[r2SCAN+U] Sr2CrSbO6 (C2/m), neutral Sr vacancy, Sr-rich: change in total magnetization = 0.0 μ_B
[r2SCAN+U] Fe2(SeO3)3 (P63/m), neutral O vacancy, site 12i at 0.18 0.76 0.57, O-rich: change in total magnetization = 0.0 μ_B